Calculated properties

Task: estimate the r²SCAN+SOC result for the Mg-Sc-Au compound MgScAu<sub>2</sub> (space group Fm-3m).
Answer: electronic DOS in a window of about ±0.4 eV centered on the Fermi energy 0.480 states/eV per atom

Q: What does PET-OMat-S (machine-learned potential) give for the cerium nickel aluminum silicide CeNiAlSi<sub>3</sub> (space group Cmcm) (remark: doubtful: it relaxed to a cell whose proportions differ from the given one's by over 8%)?
A: The G<sub>Hill</sub> is 42.07 GPa, the Young's modulus (Voigt–Reuss–Hill average) is 110.4 GPa, the largest normal-mode wavenumber at the simulation cell's Brillouin-zone center is 385.4 cm^-1, the E<sub>mix</sub> (ref. CeNiAl<sub>4</sub> and CeNiSi<sub>4</sub>, both Cmcm) is -23.26 meV per atom, the Poisson's ratio (Voigt–Reuss–Hill average) is 0.312 and the isotropic aggregate V<sub>P</sub> is 5.411 km/s.

Q: What does PBEsol give for wolframite-type GaO<sub>4</sub>Ta?
A: The G<sub>Hill</sub> is 89.15 GPa, the Young's modulus (Voigt–Reuss–Hill average) is 234.6 GPa and the Poisson's ratio (Voigt–Reuss–Hill average) is 0.316.

Q: What does PBEsol give for the (10-10) surface of Mn-Co compound Mn<sub>5</sub>Co (space group P-62m) (7.4 Å film) (remark: doubtful)?
A: The electronic DOS in a window of about ±0.2 eV centered on the Fermi energy is 1.011 states/eV per atom, the spin polarization near the Fermi level is 10.99 % and the largest on-site spin moment is 3.303 Bohr magnetons.

Q: What does HSE06 give for the (101) surface of titanium tungsten germanide Ti<sub>4</sub>WGe<sub>3</sub> (space group I4/mcm) (11.3 Å film)?
A: The vacuum work function is 3.92 eV.

Task: estimate the WC result for ordered Hg<sub>0.25</sub>Zn<sub>0.75</sub>S (space group Amm2).
Answer: mean atomic volume 20.5 Å³/atom

Task: estimate the r2SCAN result for alpha-AlBr<sub>4</sub>Cu.
Answer: heat of formation -1.12 eV atom⁻¹

Task: estimate the PBEsol result for CeAu4ZnGa (space group I-4m2).
Answer: net magnetization 0.08 μB per atom

Q: What does PET-OMAD-S (machine-learned potential) give for the (001) surface of Ti4MoC4 (space group I4/m) (6.5 Å film)?
A: The surface energy γ is 1.95 J/m².

Q: What does HSE12s give for a Mg substitutional on In (Mg<sub>In</sub>) (site 2 of 2) in Pd-In compound PdIn (space group P6/mmm) (1 in 18)?
A: The electronic DOS in a window of about ±0.4 eV centered on the Fermi energy is 0.353 states/eV per atom.

Task: estimate the rMS-RPBEl result for the (100) surface of AlHfNbO6 (space group P42nm) (9.3 Å film).
Answer: CBM depth below vacuum 4.55 eV

Q: What does r2SCAN give for an In substitutional on Ge (In<sub>Ge</sub>) in α-GeTe (1 in 27) (remark: doubtful)?
A: The substitution energy E<sub>sub</sub> is -0.54 eV.

Q: What does PBEsol give for a Se substitutional on O (Se<sub>O</sub>) (site 8 of 8) in O<sub>2</sub>Si (space group P1) (1 in 40)?
A: The lattice constant a is 4.913 Å, the lattice constant b is 7.207 Å, the unit-cell edge length c is 7.098 Å, the average nearest-neighbor distance at the 2-coordinate dopant site is 2.240 Å and the relative change in mean atomic volume is 1.476 %.

Q: What does r2SCAN give for a neutral Zn-site vacancy (V<sub>Zn</sub>) (site 1 of 7) in Au-Zn compound Au<sub>3</sub>Zn<sub>13</sub> (space group Amm2) (32-atom cell)?
A: The average outward displacement of the defect's nearest neighbors is -0.032 Å and the greatest distance moved by any host atom is 0.088 Å.

Q: What does HSE06 give for the Ta-Nb-Mo compound TaNb<sub>2</sub>Mo<sub>3</sub> (space group Pmma)?
A: The electronic DOS in a window of about ±0.4 eV centered on the Fermi energy is 0.637 states/eV per atom.

Q: What does HLE17 give for the neutral In self-interstitial (In<sub>i</sub>) in Al<sub>5</sub>As<sub>5</sub>InSb (space group Cm) (36-atom cell)?
A: The computed width of the largest electronic gap close to E<sub>F</sub> is 1.022 eV and the computed ε(lowest unoccupied) − ε(highest occupied) is 0.000 eV.

Task: estimate the BEEF-vdW result for the (100) surface of lanthanum cobalt nickel phosphide LaCoNiP<sub>2</sub> (space group I-4m2) (5.7 Å film).
Answer: computed E<sub>gap</sub> 0.00 eV

Task: estimate the HSE06 result for a H substitutional on O (H<sub>O</sub>) in wurtzite OZn (1 in 24).
Answer: computed width of the largest electronic gap close to E<sub>F</sub> 2.712 eV and computed ε(lowest unoccupied) − ε(highest occupied) 0.000 eV
In the lab, undoped OZn (P63mc) shows a band gap of 3.4 eV (298 K).

Q: What does r2SCAN give for a Ni substitutional on Hg (Ni<sub>Hg</sub>) in beta-HgS (1 in 16)?
A: The lattice constant a is 5.876 Å, the average nearest-neighbor distance at the 4-coordinate dopant site is 2.254 Å and the relative change in mean atomic volume is -2.622 %.

Q: What does r2SCAN give for an As substitutional on S (As<sub>S</sub>) (site 3 of 4) in Pb<sub>5</sub>S<sub>4</sub>Se<sub>4</sub>Sn<sub>3</sub> (space group Pmm2) (12.5% As) (remark: doubtful: the cell's symmetry or starting geometry may have kept it from a lower structure)?
A: The lattice constant a is 6.011 Å, the lattice constant b is 6.006 Å, the unit-cell edge length c is 12.16 Å, the average nearest-neighbor distance at the 6-coordinate dopant site is 2.957 Å and the relative change in mean atomic volume is -1.279 %.

Task: estimate the r2SCAN result for a Zn substitutional on Ga (Zn<sub>Ga</sub>) in Sc-Pd-Au-Ga compound Sc<sub>4</sub>PdAu<sub>2</sub>Ga (space group R-3m) (1 in 4).
Answer: electronic DOS in a window of about ±0.4 eV centered on the Fermi energy 0.650 states/eV per atom

Q: What does r²SCAN+SOC give for the (110) surface of V2Mo (space group I4/mmm) (8.5 Å film)?
A: The electronic DOS in a window of about ±0.2 eV centered on the Fermi energy is 1.040 states/eV per atom.

Q: What does r²SCAN+SOC give for the Ti-W compound TiW<sub>4</sub> (space group I4/m)?
A: The mean atomic volume is 15.8 Å³/atom.

Task: estimate the LDA result for cubic CaGeO<sub>3</sub> perovskite.
Answer: G<sub>Hill</sub> 134.3 GPa, Young's modulus (Voigt–Reuss–Hill average) 331.9 GPa, elastic modulus C<sub>11</sub> 373.5 GPa, elastic modulus C<sub>12</sub> 126.8 GPa, elastic modulus C<sub>44</sub> 142.2 GPa and Poisson's ratio (Voigt–Reuss–Hill average) 0.235
As measured, CaGeO3 (perovskite, Pnma) has a shear modulus of 109 GPa (isotropic aggregate).

Task: estimate the HSE06 result for the (110) surface of Pb<sub>4</sub>SSe<sub>4</sub>Sn (space group I4/m) (13.5 Å film).
Answer: computed E<sub>gap</sub> 1.30 eV

Q: What does r2SCAN give for the (100) surface of V-Fe-Pt compound VFePt<sub>2</sub> (space group Pmmn) (6.4 Å film) (remark: doubtful)?
A: The electronic DOS in a window of about ±0.2 eV centered on the Fermi energy is 0.800 states/eV per atom, the spin polarization near the Fermi level is -44.17 % and the largest on-site spin moment is 3.183 Bohr magnetons.

Task: estimate the PBEsol result for the (110) surface of Cl<sub>4</sub>F<sub>2</sub>Rb<sub>2</sub>V (space group C2/m) (16.8 Å film).
Answer: largest on-site spin moment 0.763 Bohr magnetons

Q: What does LDA give for Ba6Au2Al (space group Fmmm)?
A: The computed E<sub>gap</sub> is 0.00 eV.

Task: estimate the PBEsol result for the (001) surface of Au-Zn-Al compound Au<sub>8</sub>ZnAl<sub>2</sub> (space group P-1) (6.6 Å film).
Answer: mean nearest-neighbor separation 2.557 Å, separation of the film's two opposite outermost atomic planes 4.535 Å and smallest interatomic separation 2.506 Å

Q: What does revTPSS give for an Al substitutional on Sn (Al<sub>Sn</sub>) (next to 1 Ge and 3 Sn) in tin germanide Sn<sub>5</sub>Ge<sub>7</sub> (space group P3) (1 in 15) (remark: doubtful: it includes the strain energy of another functional's geometry)?
A: The substitution energy E<sub>sub</sub> is 0.27 eV.

Q: What does rVV10 give for a neutral Te interstitial in InGa3Te3S (space group P3m1) (32-atom cell, from the pure elements)?
A: The E<sub>form</sub> is 1.78 eV.

Q: What does r2SCAN give for a sheet of CoSTe (remark: doubtful)?
A: The vacuum work function is 4.50 eV.